Simulation summary

crystal & symmetry & functional & modulus of rigidity [GPa] & Young's modulus E [GPa] \\
\hline
Ti4N3 & Cmmm & r2SCAN & 127 & 324 \\
YZn3Ga & I4mm & r2SCAN+rVV10 & 51 & 128 \\
Th-Mg-Al compound ThMg₄Al₂ & P4₂/mnm, #136 & r2SCAN & 34 & 85.3 \\
zinc beryllium selenide ZnBe₃Se₄ & P4̄3m, #215 & r2SCAN & 47 & 117 \\